La-doped wurtzite AlN with La on 16.7% of cation sites, filling adjacent (0001) planes one after another, fully relaxed Al40La8N48 supercell
functional: r²SCAN+rVV10
remark: the same calculation in HSE06 missed its lab check
calculated E_g (counting any defect levels): 1.94 eV

wurtzite AlN with Mg on 8.33% of the cation sites and Ti on 8.33% of the cation sites, (0001) film at -1% biaxial strain, one quasi-random Al40Mg4Ti4N48 cell
functional: DFT (LDA)
remark: the same calculation in HSE06 missed its lab check
calculated E_g (counting any defect levels): 2.02 eV

Al- and F-doped o-HfO2 (Pca2₁), Al on 12.5% of cation sites and F on 6.25% of anion sites, zero stress, single Hf28Al4O60F4 SQS, homogeneous polarization switching via the tetragonal phase
functional: HSE06 on r²SCAN+rVV10 geometries
remark: a more distorted form of the stress-free polar phase is lower; the tetragonal structure is distorted
calculated E_g (at the transition state): 6.08 eV

B1 MgO with 8 substitutional Ca on the Mg sublattice per 16-formula-unit supercell, P1, one SQS, σ_ij = 0
functional: HSE06 on r²SCAN+rVV10 geometries
remark: not checked against measurements
calculated E_g: 5.77 eV

perovskite SrTiO3 with 1 Al for Ti and 1 Nb for Ti in 8 formula units, lowest arrangement found, stress-free, space group Pm
functional: r²SCAN+rVV10
remark: not checked against measurements
calculated E_g: 2.29 eV

Ga-substituted polar orthorhombic Hf0.5Zr0.5O2 with Ga on 6.25% of cation sites and 1.56% of the O sites vacant to compensate it, (111) film, -1% biaxial strain, Hf15Zr15Ga2O63 SQS cell, homogeneous polarization switching via the tetragonal phase
functional: HSE06 on r²SCAN+rVV10 geometries
remark: the tetragonal structure is distorted
calculated E_g (at the transition state): 5.15 eV

Ga-substituted polar orthorhombic Hf0.5Zr0.5O2 with Ga on 6.25% of cation sites and 1.56% of the O sites vacant to compensate it, stress-free boundary conditions, one quasirandom Hf15Zr15Ga2O63 simulation cell, whole-cell polarization switching that swaps polar and spacer layers
functional: HSE06 on r²SCAN+rVV10 geometries
calculated E_g (at the transition state): 5.31 eV

Ca-substituted polar orthorhombic ZrO2 with Ca on 3.12% of cation sites and 1.56% of the O sites vacant to compensate it, in-plane lattice fixed to the polar phase's (001) plane at 0% biaxial strain, most stable orientation of this phase, one Zr31CaO63 special quasirandom structure
functional: HSE06 on r²SCAN+rVV10 geometries
remark: not checked against measurements
calculated E_g (counting any defect levels): 5.02 eV

Pca2₁ HfO2 with 6.25% Si on the cation sites, (111)-oriented film at -1% epitaxial strain, biaxial, one Hf30Si2O64 special quasirandom structure, uniform switching through the Pbcm phase, oxygen ions passing through the cation planes
functional: HSE06 on r²SCAN+rVV10 geometries
calculated E_g (at the transition state): 5.75 eV

5-layer stack of MoS2 in AbA CaC AbA BaB AcA stacking, anion positions in capital letters, lowest atomic plane first
functional: rev-vdW-DF2 with spin-orbit coupling
remark: not checked against measurements
calculated E_g: 0.92 eV

rocksalt GaN co-doped with 8.33% Be on the cation sublattice and 8.33% O on the anion sublattice, 0 GPa, Ga44Be4N44O4 quasirandom supercell, single configuration
functional: DFT-PBEsol
remark: the same calculation in HSE06 missed its lab check
calculated E_g (counting any defect levels): 0.84 eV

polar orthorhombic (Pca21) HfO2 with Ce on 6.25% of the cation sites, clamped to the polar phase's (001) plane at -1% biaxial strain, in its own lowest orientation, one quasi-random Hf30Ce2O64 cell
functional: HSE06 on r²SCAN+rVV10 geometries
remark: not checked against measurements
calculated E_g (counting any defect levels): 4.09 eV